Computed values

## monoclinic RaCaGdBiO6 (C2/c)
DFT (r2SCAN) results
net magnetic moment μ: 0.00 μ_B/atom

## monoclinic intermetallic Mg2CuGa2 (C2/m)
DFT (r2SCAN) results
real part ε1 of the complex permittivity for 633 nm light: -7.7
imaginary part of the dielectric function at 633 nm: 19

## tetragonal barium lanthanum rhodium antimonide Ba2LaRh4Sb3 (P-4m2), 121Sb Mössbauer spectrum
DFT (r2SCAN) results
average Mössbauer isomer shift (IS) referenced to InSb: 1.59 mm/s

## orthorhombic strontium nickel zirconium nitride SrNiZr2N4 (Cmcm)
DFT (r2SCAN) results
elastic tensor component C11: 368 GPa
elastic tensor component C12: 90.0 GPa
elastic tensor component C13: 79.3 GPa
elastic tensor component C22: 337 GPa
elastic tensor component C23: 100 GPa
elastic tensor component C33: 324 GPa